Computed values

Crystal	Space group	Case	Method	Result
GaAlN2	Cm	-0.75% biaxial strain in the (100) plane	AM05	hole conductivity effective mass (directional harmonic mean) 0.638 m0
potassium monouranate	Cmmm	-	DFT-PBEsol	computed lowest direct band-gap energy E_dir 2.117 eV